## PtAu2 (Cmcm)
EAM (force field) results
atomic volume: 16.3 Å³/atom